Simulation summary

glassy Mo$_{47}$N$_{33}$W$_{20}$ by DFT (r2SCAN) (remark: a learned potential made the glass) -> specific heat capacity in the harmonic approximation at 100 K 0.128 J g⁻¹ K⁻¹, specific heat capacity in the harmonic approximation at 150 K 0.172 J g⁻¹ K⁻¹, specific heat capacity in the harmonic approximation at 200 K 0.202 J g⁻¹ K⁻¹, specific heat capacity in the harmonic approximation at 250 K 0.223 J g⁻¹ K⁻¹, specific heat capacity in the harmonic approximation at 300 K 0.238 J g⁻¹ K⁻¹, specific heat capacity in the harmonic approximation at 400 K 0.256 J g⁻¹ K⁻¹